Simulation summary

* trigonal In2AlN2As (P3m1, #156): LAK Im(ñ) at 589 nm 2.091, Im(ñ) at 193 nm 1.617
* orthorhombic Ti2VMoS8 (Pmm2, #25): DFT-LDA (remark: doubtful) Im(ñ) at 589 nm 1.173
* monoclinic Sr4Al2Ge2AsP (Pm, #6): r2SCAN meta-GGA (remark: doubtful) Im(ñ) at 589 nm 1.205
* orthorhombic Ag2HgSnS2Se2 (Amm2, #38): r2SCAN+D3(BJ) (remark: doubtful) Im(ñ) at 589 nm 0.819
* rhombohedral Hg2BiSbO6 (R-3, #148): DFT (PBEsol) (remark: doubtful: two programs disagree under PBEsol) Im(ñ) at 589 nm 0.784
* orthorhombic AlBiSe (Pnma, #62), lattice parameters set to AlBiTe values: evGW0@PBEsol (remark: doubtful) Im(ñ) at 589 nm 0.348
* trigonal Ca3In3Sn2VO14 (P321, #150): DD-r2SCANH (remark: doubtful) Im(ñ) at 589 nm 0.000
* hexagonal Hf6CoGa2 (P-62m, #189), P = 16 GPa: r2SCAN meta-GGA (remark: doubtful: two programs disagree under PBEsol) Im(ñ) at 589 nm 2.737, Im(ñ) at 193 nm 2.288
* CaCu2GeS4 (I-42m): DFT (PBEsol) (remark: doubtful: two programs disagree under PBEsol) Im(ñ) at 589 nm 0.899
* orthorhombic In4AlP4Sb (Imm2, #44), +3% (001) biaxial strain, out-of-plane dimension fixed: HSE06 hybrid DFT (remark: doubtful) Im(ñ) at 589 nm 0.393
* KBaHgSb (P-43m): r2SCAN meta-GGA (remark: doubtful) Im(ñ) at 589 nm 2.896
* Ga3SbSe2Te4 (Pm): r2SCAN+D3(BJ) (remark: doubtful) Im(ñ) at 589 nm 1.418
* tetragonal W3CrO12 (I4mm, #107), lattice parameters set to W3MoO12 values: SCAN (remark: doubtful) Im(ñ) at 589 nm 1.264
* tetragonal W3MoO12 (I4mm, #107), -1.2% uniaxial strain parallel to [100]: evGW0@r2SCAN (remark: doubtful) Im(ñ) at 589 nm 0.029
* tetragonal tantalum phosphide (I41md, #109), biaxial ε_∥ = +1.5%, (100) plane: DFT (PBEsol) (remark: doubtful: two programs disagree under PBEsol) Im(ñ) at 589 nm 2.484
* Ru4Pd4Ni (I4/mmm), +3% uniaxial strain along [001]: r2SCAN meta-GGA (remark: doubtful: two programs disagree under PBEsol) Im(ñ) at 589 nm 5.699